Simulation summary

HfZrO4 (space group Pc), -4.5% biaxial strain in the (001) plane by r2SCAN → computed band gap 4.43 eV
SnOSe (space group P2$_1$3) by SevenNet-l3i5 (machine-learned potential) → lowest optical phonon at the zone centre (negative if imaginary) 70.18 cm⁻¹
InB$_3$N$_4$ (space group Imm2) by LDA (remark: doubtful: the gap is so narrow that the bands may be crossed or inverted) → computed smallest direct gap 0.794 eV
SnGe$_2$Si$_3$N$_8$ (space group C2) by PBEsol → shortest distance from Sn to its first shell of neighbours 1.981 Å, longest distance from Sn to its first shell of neighbours 1.988 Å
TlAgSe$_2$ (space group I-42d) by PET-OMat-S (machine-learned potential) → formation energy -0.20 eV per atom
PtCo$_2$Fe$_3$ (space group P4/mmm) by PBEsol → density of states within about 0.4 eV of the Fermi level 0.987 states/eV per atom, spin polarisation near the Fermi level -49.08 %, largest spin moment on one atom 2.738 μB
HfN (space group P63/mmc), at 15 GPa by PBE (remark: doubtful) → mean Fermi velocity 5.218 10⁵ m/s
HfWO5 (space group C2) by PBEsol → formation energy -2.76 eV per atom